amorphous SiO2 with 4.1 OH per nm², bis(acetylacetonato)dicarbonylruthenium adsorbed on a full inhibitor layer of (dimethylamino)trimethylsilane (bound by SiMe3(NMe2) + H* → SiC3H9* + C2H7N; 2.8 per nm²), less one molecule per cell,, 1.45 nm² cell
functional: transition-state theory on r2SCAN+rVV10
remark: not checked against measurements; crowded by its periodic images; one patch of a glass that a learned potential made; the slab has a lower form; with estimated vibrations
Arrhenius activation energy of molecular desorption (250 °C): 0.62 eV
log10 of the prefactor of molecular desorption in s⁻¹ (250 °C): 18.7
log10 of the rate constant of molecular desorption in s⁻¹ (150 °C): 11.3
log10 of the rate constant of molecular desorption in s⁻¹ (250 °C): 12.7